Calculated properties

Within HISS, Pt2YSrP2 [P-3m1, #164] is found to have a density of electronic states g(E) within roughly 0.2 eV on either side of the Fermi level of 0.149 states/eV per atom.

Within GGA-PBEsol, a (100) slab of Ni4Pt4Co [I4/mmm, #139] (4.0 Å thick film) is found to have a density of electronic states g(E) within roughly 0.2 eV on either side of the Fermi level of 1.687 states/eV per atom, a spin polarization near the Fermi level of -70.94 % and a maximum atom-resolved spin moment of 2.061 μB.

Zn2Pd5Mg [I4/mmm, #139] was studied in vdW-DF-C09, where its density of electronic states g(E) within roughly 0.2 eV on either side of the Fermi level equals 0.211 states/eV per atom.

A (010) slab of GaRhY [Pnma, #62] (4.3 Å thick film) was studied in SG4 (remark: doubtful), where its density of electronic states g(E) within roughly 0.2 eV on either side of the Fermi level equals 0.884 states/eV per atom.